Crystal  Symmetry  System  Functional  Remark  Result
WMo3S5Se3  Cm, no. 8  -  r2SCAN+D3(BJ)-ATM  -  theoretical electronic band gap 0.8 eV
Cd5HgS6 (cadmium mercury sulfide)  P3m1, no. 156  under +3.38% shear between [0001] and [11-20]  r2SCAN meta-GGA  -  electron effective mass m* 0.13 m₀
MnZnSe2 (manganese zinc selenide)  C2/m, no. 12  (001) in-plane biaxial strain of +1%  DFT-LDA  doubtful: the gap is so narrow that the bands may be crossed or inverted  theoretical electronic band gap 0.1 eV
Ba2TiSnO6 (barium titanium tin oxide)  Amm2, no. 38  -  DFT (PBE)  -  average volume per atom 14 Å³/atom